Calculated properties

a-InGaZnO$_{4}$ cooled at a rate of 3 × 10¹² K/s, O atom (bonded to 2 In and 1 Zn; 3.75 Å from the defect) at interstitial H (charge -1; as H on metal; nearest metals Zn at 1.8 Å, Zn at 2.0 Å, Ga at 2.0 Å, Ga at 2.8 Å and Zn at 3.1 Å) / r²SCAN (remark: not checked against measurements; a learned potential made the glass; usually not the lowest form at this charge; without the cell's charged background, about 0.2 eV higher per unit of positive charge; with the core hole its sign may differ) / initial-state O 1s binding-energy shift (relative to its element's mean in the defect-free film): -0.71 eV / initial-state O 1s binding-energy shift (relative to the same atom without the defect): -0.14 eV